We ran vdW-DF on BaAsF in Cmcm, orthorhombic (remark: doubtful) and found that its density of states within about 0.2 eV of the Fermi energy is 0.166 states/eV per atom.
We ran PBEsol on the (100) surface of TiVN in P4/nmm (6.0 Å film) and found that its density of states within about 0.2 eV of the Fermi energy is 0.804 states/eV per atom.
We ran r²SCAN on a (100) surface slab of CaPtAl (about 7 Å thick, with Ga for the outermost Al) and found that its density of states within about 0.2 eV of the Fermi energy is 0.392 states/eV per atom.
When the (10-10) surface of Ti3Pd4In2 in P-3m1 (7.7 Å film) is calculated with HSE06, the density of states within about 0.2 eV of the Fermi energy is 0.485 states/eV per atom, the spin polarisation in the vicinity of the Fermi level is -2.45 % and the max. atomic spin moment ms is 1.007 Bohr magnetons.